Calculated properties

Formula	Symmetry	Case	Theory	Remark	Result
BaMoF6	R-3m	-	r²SCAN	doubtful: the run may have ended in a false, metastable or unconverged electronic or spin state	wavenumber of the lowest-lying optical phonon at the Brillouin zone centre (negative if imaginary) -914.9 cm-1
SnMgF₆	R-3, No. 148	-	PET-OMat-S (machine-learned potential)	-	wavenumber of the lowest-lying optical phonon at the Brillouin zone centre (negative if imaginary) 77.39 cm-1
β-As2Te3	R-3m	-4.5% uniaxial strain along [0001], other dimensions held	r²SCAN+D3(BJ)	-	wavenumber of the lowest-lying optical phonon at the Brillouin zone centre (negative if imaginary) -38.06 cm-1
SnCdAu₂S₄	I-42m, No. 121	-	PBEsol+D3(BJ)	-	wavenumber of the lowest-lying optical phonon at the Brillouin zone centre (negative if imaginary) -38.61 cm-1
Cu₂AgIr	P4/mmm, No. 123	under 2.5 GPa	PET-OMat-S (machine-learned potential)	-	wavenumber of the lowest-lying optical phonon at the Brillouin zone centre (negative if imaginary) 86.93 cm-1
LuBa₂PO₆	Fm-3m, No. 225	-	r²SCAN	-	wavenumber of the lowest-lying optical phonon at the Brillouin zone centre (negative if imaginary) 140.2 cm-1; mean κ_lat (T = 300 K) 9.790 W/mK; orientation-averaged phonon thermal conductivity at 300 K for isotopically pure material 9.834 W/mK
CaGaAlSe2S2	P21	-	r²SCAN	-	wavenumber of the lowest-lying optical phonon at the Brillouin zone centre (negative if imaginary) 33.31 cm-1; ⟨ε∞⟩ 5.010; orientationally averaged refractive index in the long-wavelength limit 2.238
AlClBrI	P2₁/m, No. 11	-	r²SCAN+D3(BJ)	-	wavenumber of the lowest-lying optical phonon at the Brillouin zone centre (negative if imaginary) 16.70 cm-1